First-principles data

Crystal, Symmetry, Case, Method, Remark, Result
MgCN2, I-42d, "(110) surface, 12.6 Å film", HISS, "doubtful: the cells may differ in a second way, such as a distortion that only some of them made, so their differences needn't come from the stated change", EA 1.7 eV
zirconium(I) fluoride, P42/mmc, -, DFT (PBEsol), -, cell volume per atom 16 Å³/atom
Zr3Pt2AuAl3, P-62m, -, DFT (r2SCAN), -, lattice constant a 6.835 Å; lattice constant c 4.012 Å; mass density 9.633 g/cc; mean nearest-neighbour distance 2.691 Å; min. internuclear distance 2.594 Å
Zr5AgIn4, P4/mmm, -, DFT (r2SCAN), -, cell volume per atom 21 Å³/atom
Al2AsSb, R-3m, "(010) surface, 5.7 Å film", hybrid DFT (HSE06), doubtful: it includes the strain energy of another functional's geometry, surface energy 0.8 J/m2
Ga3B2NP4, R3m, "(11-20) face, 5.2 Å film", hybrid DFT (HSE06), -, calculated bandgap 0.6 eV
Lu4Ru7Ge6, Im-3m, -, DFT (PBEsol), -, DOS within ~0.4 eV of EF 0.750 states/eV per atom
Zn4Mg6Ba, P-6m2, "substitutional tin impurity at the zinc site (Sn_{Zn}) (8-fold site), 1 in 12", HISS, -, DOS within ~0.4 eV of EF 0.318 states/eV per atom
IrMnMoSi, F-43m, "(110) face, 4.2 Å film", DFT (PBEsol), doubtful, magnetic moment per atom 0.6 μ_B/atom
CaKRbH4, I4mm, "(100) face, 4.4 Å film", hybrid DFT (HSE06), -, VBM depth below vacuum 4.8 eV
SnAgAu4, -, "(010) surface slab, about 13 Å thick (on the ordered crystal's own axes), with In for the outermost Au", hybrid DFT (HSE06), -, DOS within ~0.2 eV of EF 0.263 states/eV per atom
InGaSb2, Pmn21, "Hg substituting for In (site 2 of 2), 1 in 8", hybrid DFT (HSE06), doubtful, substitutional energy 0.9 eV
Fe4ScAs2, P42/mnm, "(001) face, 9.3 Å film", DFT (r2SCAN), -, DOS within ~0.2 eV of EF 0.735 states/eV per atom; electron spin polarization in an energy window around EF -43.86 %; largest atomic spin magnetic moment 2.783 Bohr magnetons
AlHf4C2Se, P-6m2, "substitutional bromine impurity at the selenium site (Br_{Se}), 1 in 4", DFT (r2SCAN), -, lattice constant a 3.347 Å; lattice constant c 13.41 Å; average nearest-neighbor distance at the 6-coordinate dopant site 2.801 Å; atomic volume change ΔΩ/Ω0 0.268 %
AuAg2Sn4, C2/m, "(001) surface, 16.6 Å film", DFT (PBEsol), -, work function Φ 4.2 eV
Fe2MgP2O8, P1, -, DFT (PBEsol), -, lattice constant a 4.888 Å; cell length b 5.139 Å; lattice constant c 6.571 Å
Ir3TeS, R3, -, hybrid DFT (HSE06), -, calculated bandgap 0.0 eV
ZrCu2F8, I422, "(101) face, 4.7 Å film", hybrid DFT (HSE06), -, largest atomic spin magnetic moment 0.831 Bohr magnetons
AuBa, Pnma, "(100) face, 8.3 Å film", DFT (PBEsol), -, mean nearest-neighbour distance 3.133 Å; distance between the top and bottom atomic planes of the slab 6.947 Å; min. internuclear distance 3.004 Å
PtSe2Br2, C2/m, "nanosheet, 1 layer", DFT (LDA), -, EA 5.4 eV
CrW4Ta3, P4/mmm, "(110) face, 4.5 Å film", DFT (r2SCAN), -, calculated bandgap 0.0 eV
molybdenum mononitride, Pm-3m, "substitutional oxygen impurity at the nitrogen site (O_{N}), 1 in 12", DFT (r2SCAN), -, DOS within ~0.4 eV of EF 0.363 states/eV per atom
In3Y2La, P4/mmm, -, DFT (r2SCAN), -, cell volume per atom 28 Å³/atom
Zr2Nb2CN, P4mm, "W substituting for Nb (next to 4 C and 1 N), 1 in 8", DFT (PBEsol), -, DOS within ~0.4 eV of EF 0.733 states/eV per atom
AlZn2Ca4, R-3m, -, DFT (r2SCAN), -, lattice constant a 5.174 Å; lattice constant c 25.40 Å
ZnCu3, C2/m, -, DFT (LDA), -, DOS within ~0.4 eV of EF 0.263 states/eV per atom
ZnMo2Ti3, -, "(101) surface slab, about 9 Å thick ({310} on the underlying cubic axes), with Nb for the outermost Ti", SCAN+rVV10, -, DOS within ~0.2 eV of EF 1.026 states/eV per atom
Nb2TaSi6, C222, "(001) face, 13.1 Å film", MS-B86bl, doubtful: it includes the strain energy of another functional's geometry, surface energy 2.4 J/m2
Bi2SSe2, Pnma, "(001) face, 5.8 Å film", hybrid DFT (HSE06), -, surface energy 0.3 J/m2
Heusler GaCu2Sc, -, "(110) face, 4.3 Å film", DFT (PBEsol), -, DOS within ~0.2 eV of EF 0.503 states/eV per atom
Heusler Fe2MnSi, -, "substitutional calcium impurity at the manganese site (Ca_{Mn}), 1 in 8", PBEsol+DMFT, -, long-time d-shell moment in the paramagnet (maximum over sites) 2.939 Bohr magnetons; largest instantaneous d-shell magnetic moment 3.224 Bohr magnetons
chalcopyrite CuBSe2, -, -, TASK, -, calculated bandgap 2.1 eV